{"formula": "RuAl", "sg": "Pm-3m", "case": "in hydrostatic tension", "xc": "r2SCAN", "remark": "not checked against measurements; run without spin, though a magnetic state lies lower at the highest stress; approximate; only a few wavevectors were tested", "ideal strength (true stress, limited by phonon instability) [GPa]": 35.2, "mean linear engineering strain at the first instability [%]": 11.8}
{"formula": "Si(100)-(2×1):H with H–Si–Si–H dimers", "case": "C atom (in C5H13O2Si; bonded to 3 H and C) of the adsorbed product of the step Si-H* + Si(nPr)(OMe)3 → Si-Si(nPr)(OMe)2* + MeOH, adsorbate coverage of 0.85 per nm²", "xc": "r2SCAN+rVV10", "remark": "the product may have lower forms", "length of the C–H bond [Å]": 1.09, "C–C bond length [Å]": 1.52, "height h above the top non-H atom of the adsorbate-free slab [Å]": 4.1}
{"formula": "AlIn₃As₄", "sg": "P-43m, #215", "case": "point defect Ge_As, alloy with an ordered atomic arrangement", "xc": "HSE06", "minimum Ge–Al interatomic distance in charge state 0 [Å]": 2.47, "germanium displacement from the lattice site in the 0 charge state [Å]": 0.10}
{"formula": "clean Mo(110)", "case": "I atom (bonded to Hf, and to Mo of the surface) of intact adsorbed HfI4, adsorbate coverage of 0.89 per nm²", "xc": "RPBE ΔSCF on r2SCAN+rVV10 geometries", "remark": "its lab check passed, but had no case like this; partly dissociated, with a bond stretched by over 18%", "I 3d5/2 binding energy (referenced to the Fermi level, calibrated to one measured line) [eV]": 620.02}
{"formula": "*CH₃CH(CH₃)NCHCHO + *O → *CH₃CH(CH₃)NCHCO + *OH on Ni(111)", "xc": "harmonic transition-state theory on RPBE//rev-vdW-DF2", "common logarithm of the rate constant of the forward reaction in s⁻¹ per site, at 200 °C and unit coverages": 1.5, "common logarithm of the rate constant of the forward reaction in s⁻¹ per site, at 300 °C and unit coverages": 3.5, "common logarithm of the rate constant of the forward reaction in s⁻¹ per site, at 400 °C and unit coverages": 5.0, "log10 of the reverse reaction rate per site in s⁻¹ at unit coverages and 300 °C": 2.1}
{"formula": "decomposition of surface-bound SiCl₃CH₃ to surface-bound CH₃ and SiCl₃ on silicon-terminated tetragonal WSi₂(112)", "xc": "rev-vdW-DF2", "remark": "this method missed its lab check; only an estimate, as no saddle converged", "activation barrier relative to the adsorbed reactant [eV]": 1.96, "ETS relative to the gas-phase reactant [eV]": 1.52}
{"formula": "MeSO3H adsorbed on amorphous Si2N2O with 1.7 NH2, 3.4 OH and 3.4 NH per nm²", "case": "not dissociated, surface concentration 0.85E14 cm-2", "xc": "RPBE-D3//r2SCAN+rVV10", "remark": "not checked against measurements; one small patch, and a learned potential made the glass; the surface is metastable, as it has a lower form; at best metastable, as a reacted form is lower in r2SCAN+rVV10", "electronic adsorption energy ΔE_ads, exothermic negative [eV]": -0.99}
{"formula": "1H-NbS₂ monolayer, free-standing, with one top-side S point vacancy and one Y atom", "xc": "rev-vdW-DF2", "remark": "not checked against measurements", "permeation barrier through the sheet from the upper side, relative to the adsorption site where the atom lands [eV]": 2.77, "Ea for penetration of the sheet from below, from the landing site [eV]": 2.98}
{"formula": "bromine transfer from adsorbed SiBr₃ to the Si-terminated (10-11) surface of hexagonal MoSi₂ to form adsorbed SiBr₂", "xc": "optB88-vdW//rev-vdW-DF2", "remark": "the same calculation in rev-vdW-DF2 missed its lab check; the surface itself rearranges", "activation barrier relative to the adsorbed reactant [eV]": 0.13}
{"formula": "Si₃N₄ (amorphous)", "case": "one Kr atom, at the migration bottleneck of one model cell, inside a ring containing 5 Si and 5 N, centre 1.85 Å from the nearest atom of the guest-free glass, minimum guest–host distance 2.23 Å (Kr–Si)", "xc": "transition-state theory on r2SCAN+rVV10", "remark": "not checked against measurements; a learned potential made the glass; bonds of the glass change; a lower path may be missing; uncertain by an order of magnitude or more; a real film may be far more permeable", "decadic logarithm of the gas permeability coefficient in mol·m⁻¹·s⁻¹·Pa⁻¹ for that cell at infinite dilution and 25 °C": -194.3, "decadic logarithm of the gas permeability coefficient in mol·m⁻¹·s⁻¹·Pa⁻¹ for that cell at infinite dilution and 200 °C": -127.8, "decadic logarithm of the gas permeability coefficient in mol·m⁻¹·s⁻¹·Pa⁻¹ for that cell at infinite dilution and 400 °C": -94.1, "decadic logarithm of the gas permeability coefficient in mol·m⁻¹·s⁻¹·Pa⁻¹ for that cell at infinite dilution and 900 °C": -60.1}
{"formula": "bixbyite In₂O₃", "case": "(N_O–N_O) defect complex, +1 charge state, S = 1/2, symmetry close to C2", "xc": "DD-PBE0 on HSE06 geometries", "N↑ − N↓ summed over all In atoms [electrons]": 0.03, "N↑ − N↓ summed over all N atoms [electrons]": 0.88, "N↑ − N↓ summed over all O atoms [electrons]": 0.09}
{"formula": "gas-phase dissociative ionization e⁻ + InMe3(CO) → InMe3⁺ + CO + 2 e⁻", "xc": "PBE0-D3(BJ)//ωB97X-D3(BJ)", "remark": "not checked against measurements", "0 K thermochemical threshold energy [eV]": 8.08}
{"formula": "regular network Hf-O bond near the interface of a-In₂O₃ with an a-HfO₂ overlayer", "case": "2.0 Å into the amorphous HfO2 from interface 1, total charge 0, reaction: among the atoms of Hf-O + HF, a step that breaks O-H and forms O-H", "xc": "r2SCAN+rVV10", "remark": "one path at one site in one model; not checked against measurements", "EFS − EIS [eV]": 0.51}
{"formula": "α-quartz SiO₂", "sg": "P3₂21, #154", "case": "point defect Cuᵢ, in the q = +1 charge state", "xc": "r2SCAN", "average net Bader charge of 2 oxygen atoms at a distance of 1.9 Å from the defect centre [e]": -1.58, "average net Bader charge of 2 oxygen atoms at a distance of 2.5 Å from the defect centre [e]": -1.63, "Q_O (Bader, single atom at r = 2.6 Å from the defect centre) [e]": -1.63, "Q_O (Bader, single atom at r = 2.7 Å from the defect centre) [e]": -1.63, "average net Bader charge of 4 silicon atoms at a distance of 2.8 Å from the defect centre [e]": 3.25, "Q_O (Bader, single atom at r = 3.3 Å from the defect centre) [e]": -1.63}
{"formula": "AlNi", "sg": "Pm-3m, #221", "case": "point defect Sn_Al, chemical-potential range limited by precipitation of the pure elements or by vacancies forming spontaneously, without other compounds as competing phases", "xc": "r2SCAN", "remark": "not checked against measurements", "solution energy of Sn under Ni-rich conditions, relative to bulk Sn [eV]": 0.29, "solution energy of Sn under Al-rich conditions, relative to bulk Sn [eV]": 1.35}
{"formula": "single gas-phase pair of neutral Se and Rh atoms", "case": "lowest-energy state found, zero impact parameter, as a function of c.m. collision energy", "xc": "scalar-relativistic PBE0", "remark": "not checked against measurements", "closest-approach distance at 1000 eV [Å]": 0.636, "closest-approach distance at 3000 eV [Å]": 0.4591}
{"formula": "the reaction cyclo[C(CF3)CHC(CF3)OSiHO]* → cyclo[C(CF3)CHC(CF3)OSiO]* + H* on Rh(111)", "xc": "RPBE//rev-vdW-DF2", "remark": "not checked against measurements", "reaction energy with each species adsorbed separately [eV]": -0.09}
{"formula": "an extra La atom in amorphous SiOₓ with x = 1.5", "case": "charge +1, Fermi level at mid-gap, mean over cells' lowest sites", "xc": "PBEsol on r2SCAN geometries", "remark": "not checked against measurements; the glass is a bond-switching model", "formation energy with μ_La = E(bulk La) [eV]": -0.53, "solution energy relative to an isolated La atom [eV]": -5.27}
{"formula": "InCl₃/a-HfO₂ with 6.7 surface OH groups per nm²", "case": "not dissociated, surface concentration 0.84E14 cm-2", "xc": "r2SCAN+rVV10", "remark": "not checked against measurements; one small patch, and a learned potential made the glass; counts from the monomer, though the vapour can be largely dimers", "electronic adsorption energy ΔE_ads, exothermic negative [eV]": -2.44}
{"formula": "hydrogenated amorphous Si network (H₁₂Si₁₀₈) in which 10% of the atoms are H", "case": "one NO molecule, most favorable site in one cell, center to nearest glass atom 2.74 Å before insertion, shortest contact after insertion 2.59 Å for O–H", "xc": "r2SCAN+rVV10", "remark": "not checked against measurements; a learned potential made the glass; the search can miss sites where the gas takes an electron or reacts; for the intact gas, which may also react with the glass", "solution energy E_sol (gas-phase reference, negative = bound) [eV]": -0.44, "change in zero-point energy on dissolution [eV]": 0.02}
{"formula": "SiC", "sg": "P63mc", "case": "Cu on Si's site at the Si core of the basal 30° Shockley partial, 4H polytype, Burgers vector 1/3⟨1-100⟩, line along ⟨11-20⟩, glide plane (0001), core structure: glide set, with its core atoms paired along the line, one defect per 12.3 Å of line", "xc": "HSE06 on r2SCAN geometries", "remark": "the same calculation in r2SCAN missed its lab check in Si", "defect–dislocation interaction energy at EF = Eg/2 above the VBM, attraction counted as positive, charge 0 at the core and -1 in bulk [eV]": 2.36, "defect–dislocation binding energy for q = +1, positive for attraction [eV]": 3.41, "defect–dislocation binding energy for q = 0, positive for attraction [eV]": 2.69, "defect–dislocation binding energy for q = -1, positive for attraction [eV]": 2.22, "defect–dislocation binding energy for q = -2, positive for attraction [eV]": 1.17}
{"formula": "one Rh atom on free-standing graphene with a 555-777 divacancy", "case": "adsorbed state, relaxed", "xc": "r2SCAN+rVV10", "Bader effective charge of Rh, positive for electron loss [e]": 0.35, "d_min(Rh–C) [Å]": 1.96}
{"formula": "gas-phase reaction MgF2 → MgF + F", "xc": "a collision-limit estimate on CCSD(T)//PBE0-D3(BJ)", "remark": "not checked against measurements", "log10(k∞,max/s⁻¹) at 200 °C": -47.1, "log10(k∞,max/s⁻¹) at 300 °C": -35.9, "log10(k∞,max/s⁻¹) at 400 °C": -28.1}
{"formula": "amorphous oxide of Ga and Zn in the atomic ratio 2:1", "case": "O atom (bonded to 3 Ga; 3.30 Å from the defect) at interstitial H (charge +1; as a hydroxyl; nearest metals Zn at 2.2 Å, Zn at 2.4 Å, Zn at 2.5 Å, Ga at 2.7 Å and Zn at 2.9 Å)", "xc": "LAK on r2SCAN geometries", "remark": "such values missed their lab check; a learned potential made the glass", "nuclear quadrupole coupling constant C_Q of ¹⁷O [MHz]": 3.52}
{"formula": "erbium-doped GaN, hexagonal BN-like polymorph with planarity enforced, 50% cation-site doping", "case": "σ = 0, single SQS configuration, Ga₂₄Er₂₄N₄₈", "xc": "r2SCAN+rVV10", "remark": "not checked against measurements", "total energy difference with respect to the wurtzite phase [meV per formula unit]": 140.8}
{"formula": "amorphous Al₂O₃ surface with F at an areal density of 7.2 atoms/nm²", "case": "surface Al atom (bonded to F and 2 O, and to F of the adsorbate; 1.0 Å below the adsorbate-free surface's top heavy atom) beside intact adsorbed SiF4, adsorbate coverage of 0.90 per nm²", "xc": "HSE06 ΔSCF on r2SCAN+rVV10 geometries", "remark": "its lab check passed, but had no case like this; one small patch, and a learned potential made the glass; the surface is metastable, as it has a lower form; its calibration, in a metal, may not carry over; at best metastable, as a reacted form is lower; a bond of the surface opens", "Al 2p3/2 core ionization energy (relative to the vacuum level of the surface with no adsorbate, calibrated using one experimental peak) [eV]": 81.49}
{"formula": "Au", "sg": "Fm-3m, #225", "case": "point defect Sn_Au", "xc": "LAK + defect scattering theory", "dilute-limit defect resistivity per at.% [μΩ cm per at.%]": 3.70}
{"formula": "gaseous SbOCl", "case": "name: chlorooxoantimony", "xc": "ωB97M-V without VV10//ωB97X-D3(BJ)", "permanent dipole moment [D]": 3.89}
{"formula": "wurtzite Al0.75Sc0.25N with Hf on 4.17% of the cation sites and C on 4.17% of the anion sites", "case": "stress-free, one quasi-random Al34Sc12Hf2C2N46 cell, single domain", "xc": "HSE06", "remark": "not checked against measurements", "C11 [GPa]": 325, "C12 [GPa]": 152, "C13 [GPa]": 130, "C33 [GPa]": 223, "C44 [GPa]": 109}
{"formula": "2H-MoSe₂", "sg": "P6₃/mmc, #194", "case": "point defect Hᵢ", "xc": "DD-RSH-CAM", "remark": "a charge may not be stable; not checked against measurements", "(0/-1) charge transition level above the VBM [eV]": 1.35, "(0/-1) charge transition level below the CBM [eV]": 0.03}
{"formula": "amorphous oxide of Ga and Zn in the atomic ratio 1:1", "case": "Ga atom (bonded to 4 O; 2.84 Å from the defect) at interstitial H (charge -1; as a hydroxyl; nearest metals Ga at 2.4 Å, Zn at 2.4 Å, Ga at 2.7 Å, Ga at 2.8 Å and Ga at 2.8 Å)", "xc": "r2SCAN", "remark": "not checked against measurements; a learned potential made the glass; metals trap two of the electrons, and in HSE06 such forms are almost never as stable as charge +1; includes a lasting rearrangement of the glass; without the cell's charged background, about 0.2 eV higher per unit of positive charge; with the core hole its sign may differ", "initial-state gallium 1s core-electron binding energy minus its mean value in the film without defects [eV]": 0.14, "initial-state chemical shift of the Ga 1s XPS binding energy from the same atom's defect-free value [eV]": 0.10}
{"formula": "TiN(100) (clean surface)", "case": "reaction Ru(chd)(CO)3 → C9H7O3Ru* + H* (by C-H scission, on the surface's metal atoms; Ru(chd)(CO)3 = tricarbonyl(1,3-cyclohexadiene)ruthenium) at a full inhibitor layer of bis(dimethylamino)dimethylsilane (bound by SiMe2(NMe2)2 → SiC4H12N* + C2H6N*; 1.1 per nm²), less one molecule per cell,, supercell area of 1.78 nm²", "xc": "optB88-vdW//r2SCAN+rVV10", "remark": "not checked against measurements; other bonds change too", "ΔEr for forming the adsorbed products from the non-interacting reactants [eV]": -0.21}